[PBEsol] WC-type NbN, (11-20) facet, slab thickness = 8.9 Å: electron work function = 4.13 eV [observed: NbN (phase not stated): work function = 3.92 eV]